Computed values

DFT (PBEsol) predicts that the (100) orthorhombic WRuO₄ surface (Cmmm, No. 65) (film thickness 6.8 Å) has a density of states N(E) averaged over approximately EF ± 0.2 eV of 0.683 states/eV per atom.